Calculated properties

Nb1.333Ti3.667Te4 (I4/m, #87), chemically disordered alloy by r²SCAN → atomic volume 23 Å3/atom
Li7NbO6 (0001) surface (R3, #146), terminated by 3 Li over 3 O and Li and, on the other side, terminated by 3 Li over 3 O and Nb by r²SCAN → surface energy averaged over both terminations 0.63 J m⁻², mean tensile surface stress τ (in-plane average) 1.4 N/m
Mg2Rh5ZnB2 (P4/mbm, #127), neutral vacant boron site, B-rich conditions by r²SCAN → defect formation energy 2.2 eV
CuGeAsS (R3m, #160), antimony dopant on a germanium site, defect formation energy minimized over growth conditions by r2SCAN with HSE06 band edges (remark: further charges may be stable) → defect formation energy with E_F halfway between the VBM and CBM 0.96 eV
K3Ta2AsS11 (Cc), (010) surface, ending in half a plane of K over S, half a plane of K and S, from the bulk band edges by r²SCAN → VBM depth below vacuum 4.6 eV
MgZrN2 (I4_1/amd, #141), nickel dopant on a zirconium site by r2SCAN with HSE06 band edges (remark: further charges may be stable) → (0/-) charge transition level above the VBM 0.82 eV, (0/-) charge transition level below the CBM 0.78 eV, (-/2-) charge transition level above the VBM 0.93 eV, (-/2-) charge transition level below the CBM 0.66 eV
YPdGa (100) surface (Pnma, #62), terminated by Y over Y and, on the other side, terminated by Ga over Pd by r²SCAN → surface energy averaged over both terminations 1.39 J m⁻², mean tensile surface stress τ (in-plane average) 0.8 N/m
NiPtSi2 (100) surface (P2_1/m, #11), terminated by Si over 2 Ni by r²SCAN → work function 4.9 eV
BaPd2Sb2 (001) surface (I4/mmm, #139), terminated by half a plane of Ba over Sb by r2SCAN+rVV10 → outward shift δz of outer Ba atoms with respect to mid-slab -0.26 Å
Sr6CaHf(BO3)6 (R-3), La on Sr's site, in the growth that favours it most by r2SCAN with HSE06 band edges (remark: further charges may be stable) → defect formation energy with E_F halfway between the VBM and CBM -0.35 eV
K3NbSe4 (Pnma, #62), bromine dopant on a selenium site, 8d: 0.17, 0.57, 0.95 by r2SCAN+rVV10 with HSE06 band edges (remark: further charges may be stable) → no-phonon line energy for hole trapping by the defect in charge state 0 1.75 eV, Franck–Condon shift for hole capture at charge 0 0.43 eV, average phonon energy for hole capture in charge state 0 24 meV, Huang–Rhys factor S (lower bound, hole capture, q = 0) 17.7, classical energy barrier for hole capture by multiphonon emission at charge 0 1.03 eV, peak photon energy emitted if hole capture by the 0 charge state is radiative 1.33 eV
KTaS5 (P2_1/c, #14), oxygen dopant on a sulfur site, on the 4e position, fractional coordinates 0.2, 0.22, 0.81 by r2SCAN with HSE06 band edges → no-phonon line energy for hole trapping by the defect in charge state -2 1.43 eV, Franck–Condon shift for hole capture at charge -2 0.29 eV, average phonon energy for hole capture in charge state -2 26 meV, classical energy barrier for hole capture by multiphonon emission at charge -2 1.10 eV, peak photon energy emitted if hole capture by the -2 charge state is radiative 1.14 eV, luminescence band width at 300 K for capture of a hole by the defect with charge -2 0.30 eV
BaO3 (011) surface (Aea2, #41), terminated by half a plane of O over Ba, from the bulk band edges by r²SCAN → VBM depth below vacuum 3.9 eV
Fr3Lu(PO4)2 (P-3m1, #164), barium dopant on a francium site, 2d (1/3, 2/3, z) with z = 0.23 by r2SCAN with HSE06 band edges (remark: further charges may be stable) → number of unpaired electrons (q = +1) 0.00, number of unpaired electrons (q = 0) 1
CdP2 (I4_122, #98), oxygen dopant on a phosphorus site, defect formation energy minimized over growth conditions by r2SCAN with HSE06 band edges → defect formation energy with E_F halfway between the VBM and CBM 1.93 eV
ordered In0.25Al0.75N (Cm, #8), nitrogen-on-aluminum antisite defect, 2a site at (0.5, 0, 0.5) by HSE (remark: further charges may be stable) → (2+/+) charge transition level above the VBM 0.56 eV, (2+/+) charge transition level below the CBM 2.95 eV, (+/0) charge transition level above the VBM 1.69 eV, (+/0) charge transition level below the CBM 1.81 eV, (0/-) charge transition level above the VBM 2.22 eV, (0/-) charge transition level below the CBM 1.28 eV
TaO2 (100) surface (P2_1/c, #14), terminated by O over Ta, from the bulk band edges by HSE → conduction band minimum below the vacuum level 3.8 eV
BaSrTi2O6 (I4mm, #107), vacant oxygen site, on the 4b lattice site at 0, 0.5, 0.01 by DD-RSH-CAM (remark: further charges may be stable; By its imaginary polar vibration the perfect crystal would distort at 0 K, and these numbers are for the undistorted form) → luminescence band width at 300 K for capture of a hole by the defect with charge +1 0.75 eV
RhSnS (P21/c), Se on S's site, in the growth that favours it most by r2SCAN with HSE06 band edges → E_f(q = 0, E_F = E_VBM) 0.18 eV
diamond cubic Si (Fd-3m), Bi on Si's site next to interstitial N by HSE → spin magnetic moment in the +2 charge state 0 μB, spin magnetic moment in the +1 charge state 1 μB, spin magnetic moment in the 0 charge state 0 μB
BaNdInO4 (100) surface (P2_1/c, #14), terminated by O over Ba, from the bulk band edges by r²SCAN (remark: 4f levels left out) → VBM depth below vacuum 6.2 eV
InSbS4 (101) surface (Imma, #74), terminated by half a plane of Sb over 3 S by r²SCAN → mean tensile surface stress (τ_11 + τ_22)/2 0.3 N/m
MgMnRh4Ga2 (100) surface (P4/mmm, #123), terminated by MgRh2Ga over MnRh2Ga by r²SCAN → work function 4.4 eV
ordered Hf0.5Zr0.5O2 (Pc, #7), pair made of an yttrium dopant on a zirconium site and a gallium dopant on a hafnium site, ordered alloy phase by PBE0 (remark: the host may rearrange around Ga_Hf–Y_Zr(+2); the host may rearrange around Ga_Hf–Y_Zr(+1)) → (2+/+) charge transition level above the VBM 0.78 eV